Calculated properties

LuCu$_2$In (Fm-3m, no. 225), on the lattice of LuAu2In by r2SCAN+SOC → density of electronic states g(E) within roughly 0.2 eV on either side of the Fermi level 0.372 states/eV per atom, avg. Fermi velocity v$_F$ 7.391 10⁵ m/s
PtPdAgGa (Cmm2) by HSE → average volume per atom 15.4 Å³ per atom
Rb$_2$TeO$_2$F$_4$ (I4/m, no. 87) by GGA-PBEsol → average electron effective mass 0.94 m₀
wolframite-type NiMoO$_4$ (P2/c, no. 13), +1.2% uniaxial strain along [100] by r²SCAN (remark: not the ground state) → total magnetic moment per atom 0.33 μB per atom